Within PET-OMAD-S (machine-learned potential), Si₂GeC (P4̄m2) (remark: doubtful: the cell and its end members may not have kept one structure) is found to have an energy of mixing ΔE_mix (reference states: SiC and SiGe, both in space group F4̄3m) of 370.7 meV atom⁻¹.